DFT results

| Crystal | System | Functional | Remark | Result |
|---|---|---|---|---|
| bare TiN(111), ending in Ti | surface Ti atom (bonded to 6 N; 2.3 Å below the surface's top heavy atom; one of 12 alike) | r²SCAN ΔSCF on r²SCAN+rVV10 geometries | its lab check passed, but had no case like this | Ti 2p3/2 binding energy shift relative to the substrate peak -0.06 eV; ΔBE_initial(Ti 2p3/2) vs. substrate peak -0.17 eV; Ti 2p3/2 XPS shift due to final-state effects, measured from the substrate's own peak 0.11 eV |
| clean C54-TiSi2(001) slab | surface Ti atom (bonded to 7 Si, and to N of the adsorbate; 0.2 Å above the adsorbate-free surface's top heavy atom) beside intact adsorbed SiMe3(NMe2), coverage 0.64 × 10¹⁴ cm⁻² | RPBE ΔSCF on r²SCAN+rVV10 geometries | its lab check passed, but had no case like this; the thin slab distorts; the surface is metastable, as it has a lower form; a bond of the surface opens | Ti 2p3/2 binding energy shift relative to the substrate peak 0.72 eV |